With GGA-PBE, we obtain for ordered Na3.5Li0.5B2O5 (No. 1) ((001) in-plane biaxial strain of -2%) a longest Li–X distance (X = first-shell neighbor) of 2.217 angstrom and a lattice strain perpendicular to the (001) planes of 1.942 %.